Simulation summary

- hcp scandium: r2SCAN meta-GGA transverse sound velocity 3.53 km/s [experiment: transverse speed of sound = 3.07 km/s]